We ran r2SCAN on Ge at the coincidence interface of Cu(111) with β-Si3N4(0001) (one solute atom per 0.50 nm², matched at 9:1 surface cells, rotated by 0°, Si3N4 strained by -0.3% and -0.3%) (remark: not checked against measurements; an idealized interface, with no sites tried inside the Si3N4; the fracture surfaces are metastable; the conductor would break within itself first; holds only for this coverage, as the guest rebuilds the face; includes a transfer of charge that parted faces wouldn't have) and found that its free-surface segregation energy from a substitutional site in bulk Cu (negative if bound) (solute on the Si3N4 fracture surface) is -0.39 eV.